Computed values

According to HSE06, CsAgF3 [I4/mcm] has a largest absolute integrated magnetization in any Ag atomic sphere of 0.57 Bohr magnetons and a largest absolute integrated magnetization in any F atomic sphere of 0.10 Bohr magnetons.
At the r2SCAN level, CaEu2UN4 [I4/mmm] shows a shortest U–N distance of 2.10 angstrom, a shortest Ca–N distance of 2.48 angstrom and a shortest Eu–N distance of 2.52 angstrom.